Within r2SCAN, Hg2K (Imma) is found to have a field gradient Vzz (K) of 0.54 ×10²¹ V/m², a field gradient's asymmetry (K) of 0.21, a quadrupole coupling size (K) of 0.789 MHz and a highest NQR line (K) of 0.398 MHz.